First-principles data

Compound & Space group & Theory & Energy spacing of the two uppermost valence bands [eV] \\
\hline
Cs$_{2}$SCl$_{6}$ & Fm-3m, #225 & r2SCAN+rVV10 & 0.32 \\
InPTe4 & P-42c & r2SCAN+rVV10 & 0.02 \\